First-principles data

| formula | case | method | remark | ⁴⁷Ti quadrupolar coupling constant [MHz] | site spin magnetisation (Voronoi-cell integration) [electrons] |
|---|---|---|---|---|---|
| rutile (titanium(IV) oxide) | Hg_Ti, charge -1, spin 1/2, about Ci symmetry, nucleus: Ti with 6 O at 1.91 to 1.99 Å, 3.56 Å from the atom with the most spin, mean of 2 alike | r²SCAN on HSE06 geometries | this charge is never the stable one | -13.6 | 0.002 |